Computed values

Q: What does HSE06 give for CsLiCd3Te4 (space group R3m)?
A: The calculated bandgap is 1.71 eV.

Task: estimate the r2SCAN result for tetragonal Ni3PdS4 (space group P4_2/m).
Answer: calculated bandgap 0.00 eV